crystal & space group & theory & modulus of rigidity (G) [GPa] & Young's modulus E [GPa] \\
\hline
tetragonal Ga$_3$Co$_4$Ta & #139 & r2SCAN & 98 & 252 \\
Ti4O5 & I4/m & r²SCAN+U & 100 & 253 \\